formula, space group, system, theory, surface energy referenced to the bulk and molecular H2 [J m-2]
Si(001), "P2_1/m, no. 11", H-terminated 15.7 Å slab, DFT-PBEsol, 0.178